SrHClF2 (P2_1/m, #11) by DFT-r2SCAN -> ΔEf -2.8 eV/atom
SnAl3IrY3Ge (P-6, #174) by DFT-r2SCAN -> ΔEf -0.9 eV/atom
Cd2HgO2Cl2 (C2/m, #12) by DFT-r2SCAN -> ΔEf -1.1 eV/atom
Sc2CuB4O10 (P2_1/c, #14) by r2SCAN+U -> ΔEf -2.9 eV/atom
K3SnHF8 (C2/c, #15) by DFT-r2SCAN -> ΔEf -2.8 eV/atom
Bi2PtSrBa3 (Immm, #71) by r2SCAN+rVV10 -> ΔEf -1.0 eV/atom
Al2IrTi3N (Fd-3m, #227) by DFT-r2SCAN -> ΔEf -1.2 eV/atom
AlGa3PtNi3 (R3, #146) by DFT-r2SCAN -> ΔEf -0.5 eV/atom